2H-tungsten diselenide, Cl on the Se site adjacent to a Se vacancy, 2H polytype, at the measured lattice, charge -1, atom: W with 1 Cl at 2.45 Å, 4 Se at 2.49 to 2.60 Å and 1 W at 2.78 Å, 2.4 Å from the defect / r²SCAN ΔSCF (remark: such values missed their lab check, which had only other elements) / W 4f core-level shift relative to the perfect crystal -0.58 eV / initial-state component of the tungsten 4f XPS chemical shift, referenced to the defect-free host -0.50 eV / screening contribution to the W 4f binding-energy shift with respect to the pristine crystal -0.08 eV
2H-tungsten disulphide, Cl on the S site adjacent to a H interstitial, 2H polytype, at the measured lattice, charge 0, atom: W with 1 H at 1.62 Å and 5 S at 2.38 to 2.39 Å, 1.6 Å from the defect / PBEsol ΔSCF on r²SCAN geometries (remark: such values missed their lab check, which had only other elements) / W 4f core-level shift relative to the perfect crystal -0.66 eV